PET-MAD-S 1.6 (machine-learned potential) gives YZrAs [P4/nmm] an elastic constant C44 of 56.66 GPa, a Poisson's ratio (Hill average) of 0.248, a longitudinal speed of sound in a polycrystal of 4.688 km/s, a transverse speed of sound in a polycrystal of 2.714 km/s and an elastic Debye temperature of 317.9 K.
MACE-MPA-0 (machine-learned potential) predicts that TiVCo2Sb2 [P-4m2] has an elastic constant C44 of 57.99 GPa, a Poisson's ratio (Hill average) of 0.313, a longitudinal speed of sound in a polycrystal of 5.814 km/s, a transverse speed of sound in a polycrystal of 3.032 km/s and an elastic Debye temperature of 395.9 K.